HSE06 predicts that VMoP₂ (space group P3m1) (remark: doubtful: it includes the strain energy of another functional's geometry) has an energy relative to the ordered P63/mmc structure of 49.74 meV/atom.
LDA gives ZnMoN2 (space group P3m1) (remark: doubtful: it includes the strain energy of another functional's geometry) an energy relative to the ordered P63/mmc structure of 438.6 meV/atom.
BEEF-vdW gives Fe3Cu (space group Cmcm) (remark: doubtful: it includes the strain energy of another functional's geometry) an energy relative to the ordered P63/mmc structure of -73.77 meV/atom.